At the r2SCAN level, titanium disilicide in Fddd, #70 (C54 structure, axes b < a < c, in compression along [010], other stresses relaxed) (remark: past the first instability in r2SCAN) shows a transverse strain (along [100], at 14% compressive strain) of 3.6 %, a transverse strain (along [100], at 14.6% compressive strain) of 4.2 %, a transverse strain (along [100], at 15.3% compressive strain) of 4.8 %, a transverse strain (along [100], at 15.6% compressive strain) of 5.2 % and a transverse strain (along [100], at 16% compressive strain) of 5.7 %.

According to r2SCAN, indium metal in I4/mmm, #139 (body-centred tetragonal structure, in tension along [110], other stresses relaxed) (remark: in r2SCAN the structure is unstable, or nearly so, even before it's strained) has a transverse strain (along [001], at 1% tensile strain) of -0.8 %, a transverse strain (along [001], at 1.75% tensile strain) of -1.5 %, a transverse strain (along [001], at 2.1% tensile strain) of -1.9 % and a transverse strain (along [001], at 2.5% tensile strain) of -2.4 %.

According to r2SCAN, cadmium(II) telluride in F4̄3m, #216 (under [100] uniaxial tensile stress) has a transverse strain (perpendicular to the load and to [010], at 15% tensile strain) of -5.3 %, a transverse strain (perpendicular to the load and to [010], at 17.5% tensile strain) of -6.0 %, a transverse strain (perpendicular to the load and to [010], at 20% tensile strain) of -6.6 %, a transverse strain (perpendicular to the load and to [010], at 22.5% tensile strain) of -7.2 %, a transverse strain (perpendicular to the load and to [010], at 25% tensile strain) of -7.7 % and a transverse strain (perpendicular to the load and to [010], at 27.5% tensile strain) of -8.2 %.

According to r2SCAN, germanium in Fd3̄m, #227 (under uniaxial compression along [111], all other stress components relaxed) has a transverse strain (perpendicular to the load and to [1-10], at 0.8% compressive strain) of 0.1 %, a transverse strain (perpendicular to the load and to [1-10], at 2% compressive strain) of 0.3 %, a transverse strain (perpendicular to the load and to [1-10], at 4% compressive strain) of 0.7 %, a transverse strain (perpendicular to the load and to [1-10], at 6% compressive strain) of 1.1 %, a transverse strain (perpendicular to the load and to [1-10], at 8% compressive strain) of 1.6 % and a transverse strain (perpendicular to the load and to [1-10], at 10% compressive strain) of 2.3 %.

According to r2SCAN, TaAl3 in I4/mmm (D022 structure, in tension along [001], other stresses relaxed) has a transverse strain (along [100], at 1% tensile strain) of -0.2 %, a transverse strain (along [100], at 2.5% tensile strain) of -0.4 %, a transverse strain (along [100], at 5% tensile strain) of -0.6 %, a transverse strain (along [100], at 7.5% tensile strain) of -0.9 %, a transverse strain (along [100], at 10% tensile strain) of -1.1 % and a transverse strain (along [100], at 12.5% tensile strain) of -1.2 %.

According to r2SCAN, gallium sesquioxide in C2/m, #12 (β-Ga₂O₃ prototype, setting b < c < a, β = 104°, tensile axis ∥ [101̄], other σ_ij = 0) (remark: past the first instability in r2SCAN) has a transverse strain (along [010], at 10% tensile strain) of -2.3 %, a transverse strain (along [010], at 10.6% tensile strain) of -2.5 %, a transverse strain (along [010], at 11.2% tensile strain) of -2.6 % and a transverse strain (along [010], at 12.5% tensile strain) of -2.9 %.

According to r2SCAN, an ordered alloy with Zn substituting for 1 of 8 Ga atoms in gallium monoarsenide in F4̄3m, #216 (Ga₇ZnAs₈ (F4̄3m), uncharged cell, stretched in the [111] direction with all other strains free to relax) has a transverse strain (along [1-10], at 1% tensile strain) of -0.2 %, a transverse strain (along [1-10], at 2.5% tensile strain) of -0.6 %, a transverse strain (along [1-10], at 5% tensile strain) of -1.0 %, a transverse strain (along [1-10], at 7.5% tensile strain) of -1.5 %, a transverse strain (along [1-10], at 10% tensile strain) of -1.7 % and a transverse strain (along [1-10], at 12.5% tensile strain) of -1.9 %.

According to r2SCAN, SiO2 in P3121 (α-quartz structure, in tension along [2-1-10], other stresses relaxed) has a transverse strain (along [01-10], at 1% tensile strain) of -0.2 %, a transverse strain (along [01-10], at 2.5% tensile strain) of -0.3 %, a transverse strain (along [01-10], at 5% tensile strain) of -0.5 %, a transverse strain (along [01-10], at 7.5% tensile strain) of -0.4 %, a transverse strain (along [01-10], at 10% tensile strain) of -0.5 % and a transverse strain (along [01-10], at 12.5% tensile strain) of -0.5 %.